Calculated properties

When ordered Hf₀.₅Zr₁.₅MoSi₂ (space group Amm2) (+1% biaxial strain in the (001) plane) is calculated with r2SCAN meta-GGA, the longest distance from Si to its first shell of neighbours is 2.818 Å and the strain normal to the (001) plane is -0.626 %.
We ran DFT (PBEsol) on iron cobalt silicide (FeCoSi) (space group Pnma) (at 5 GPa) and found that its longest distance from Si to its first shell of neighbours is 2.533 Å.
We ran r2SCAN meta-GGA on ordered Si₀.₃₇₅Ge₀.₆₂₅O₂ (space group P1) (at 1.5 GPa) and found that its longest distance from Si to its first shell of neighbours is 1.634 Å and its change in volume is -1.905 %.
When orthorhombic inverse perovskite Ca₃OSi (space group Pnma) (at 1.5 GPa) is calculated with HSE06 hybrid DFT, the longest distance from Si to its first shell of neighbours is 3.535 Å and the change in volume is -2.233 %.
When open-framework silicon (Si24) is calculated with HSE06 hybrid DFT, the longest distance from Si to its first shell of neighbours is 2.372 Å.
We ran r2SCAN meta-GGA on Ag5Si (space group Amm2) (+1% uniaxial strain along [100]) and found that its longest distance from Si to its first shell of neighbours is 2.892 Å and its mean transverse strain is -0.360 %.
We ran r2SCAN meta-GGA on CSi₅ (space group C222) and found that its longest distance from Si to its first shell of neighbours is 2.340 Å.
We ran r2SCAN meta-GGA on GeSi13 (space group Cm) (at 0.5 GPa) and found that its longest distance from Si to its first shell of neighbours is 2.393 Å and its change in volume is -0.515 %.
We ran r2SCAN meta-GGA on IrPSi (space group Pmn2₁) and found that its longest distance from Si to its first shell of neighbours is 2.460 Å.
We ran r2SCAN meta-GGA on Sc₂SiTe₅Y₃ (space group C2/m) (-1.6% biaxial strain in the (010) plane) and found that its longest distance from Si to its first shell of neighbours is 3.013 Å and its strain normal to the (010) plane is 0.471 %.
We ran HSE06 hybrid DFT on Al4SiO8 (space group C2/m) (-2.4% biaxial strain in the (001) plane) and found that its longest distance from Si to its first shell of neighbours is 1.826 Å and its strain normal to the (001) plane is 1.517 %.
When HfNbCoSi2 (space group C2/m) (-3% biaxial strain in the (010) plane) is calculated with r2SCAN meta-GGA, the longest distance from Si to its first shell of neighbours is 2.818 Å and the strain normal to the (010) plane is 2.954 %.